DFT results

Crystal	System	Theory	Remark	Isotropic hyperfine constant a(²⁵Mg) [MHz]	²⁵Mg axial hyperfine parameter b (A∥ = a + 2b) [MHz]
B1 MgO	Sc at the Mg position adjacent to B at the Mg position, charge +1, spin 1/2, about Cs symmetry, nucleus: Mg with 6 O at 2.04 to 2.12 Å and 1 B at 2.53 Å, 2.53 Å from the atom with the most spin	DD-PBE0 on HSE06 geometries	the isotropic part lacks core polarization	-3.09	-0.15